Computed values

In3Al2P3As2 in R3m was studied in r²SCAN, where its formation energy equals -0.5 eV/atom.
Within r²SCAN, Rb2TiH5 in P4/mmm is found to have a formation energy of -0.2 eV/atom.
Within PBEsol, Sr2NCl in Fd-3m is found to have a formation energy of -1.5 eV/atom.
Within TM, SbTeO in I4/mmm is found to have a formation energy of -0.7 eV/atom.
Within LDA, Rh3AgCu2Al2 in Pmmm is found to have a formation energy of -0.4 eV/atom.
Within SG4, Li2Al2SeS3 in Amm2 (P1 ordering, 50% unlike pairs) (remark: doubtful: it includes the strain energy of another functional's geometry) is found to have a formation energy of -1.0 eV/atom.
Within PET-MAD-S 1.6+D3(BJ) (machine-learned potential), CBrN in I4mm is found to have a formation energy of 0.4 eV/atom. Experimentally, CBrN (Pmmn) has a formation enthalpy of 33.58 kcal/mol (298 K).
Au2ZnGa3 in Pn-3m was studied in MACE-MPA-0 (machine-learned potential), where its formation energy equals -0.2 eV/atom.
MgZrAu in P4/nmm was studied in HSE06, where its formation energy equals -0.5 eV/atom.
Within PET-OMat-S (machine-learned potential), half-Heusler ErPdSb is found to have a formation energy of -1.1 eV/atom.
Within rev-vdW-DF2, Re2VS4Se2 in P3m1 is found to have a formation energy of -0.5 eV/atom.
Within LDA, Li8Pb in I4/mmm is found to have a formation energy of -0.2 eV/atom.
C7H6P2 in P21 was studied in MACE-MPA-0+D3(BJ) (machine-learned potential), where its formation energy equals 0.0 eV/atom.
Within PBEsol, Ga2Te3 in P61 is found to have a formation energy of -0.3 eV/atom. In experiments on Ga2Te3 (F-43m), the formation enthalpy is -199 kJ/mol (298 K, calorimetry).
Within PET-OMat-S (machine-learned potential), Cr3NbTi2N6 in P3m1 is found to have a formation energy of -1.0 eV/atom.
Ag2HfSe3 in C2/m was studied in r²SCAN, where its formation energy equals -0.8 eV/atom.
Within PBEsol, MoMn2AlB4 in Pmmm is found to have a formation energy of -0.5 eV/atom.
Within r²SCAN, Pd2AlGe in P21/c is found to have a formation energy of -0.6 eV/atom.
Within HSE06, Cd3ZnS2Te2 in R3m is found to have a formation energy of -0.7 eV/atom.
Cs4MgCdPb2 in C2/m was studied in SOGGA, where its formation energy equals -0.1 eV/atom.
Within PBEsol, BaSrCdLaTe4 in Imma (Imma ordering, 50% unlike pairs) is found to have a formation energy of -1.3 eV/atom.
Within r²SCAN, TaMoW4 in C2/m is found to have a formation energy of -0.1 eV/atom.
Within r²SCAN, InAl4PAs4 in Imm2 is found to have a formation energy of -0.6 eV/atom.
Within PBEsol, Cr6CoRh in P-4m2 is found to have a formation energy of 0.1 eV/atom.
Within rev-vdW-DF2, CaTi2In4 in I4/mmm is found to have a formation energy of -0.2 eV/atom.
CdSc2Zr in P4/mmm was studied in PBEsol, where its formation energy equals -0.2 eV/atom.
CuInI4 in C2/m was studied in PBEsol+D3(BJ), where its formation energy equals -0.7 eV/atom.
TiNi4 in R-3m was studied in PET-OMat-S (machine-learned potential), where its formation energy equals 0.0 eV/atom.
Li3AgLu4Te8 in P-3m1 was studied in PET-OMat-S (machine-learned potential), where its formation energy equals -1.2 eV/atom.
Zr3CuAs in Cmcm was studied in LDA (remark: doubtful: it includes the strain energy of another functional's geometry), where its formation energy equals -0.5 eV/atom.
Within BLYP, Y3AlTe6 in R-3 (remark: doubtful: it includes the strain energy of another functional's geometry) is found to have a formation energy of -1.2 eV/atom.
Within BEEF-vdW, WIr2Co in Amm2 is found to have a formation energy of -0.2 eV/atom.